Calculated properties

With rev-vdW-DF2, we obtain for one Bi atom on a substrate-free 1H-NbS2 single layer with an isolated S vacancy in the upper atomic plane of S (relaxed adsorption geometry, approach from above) a shortest Bi–S interatomic distance of 2.86 angstrom.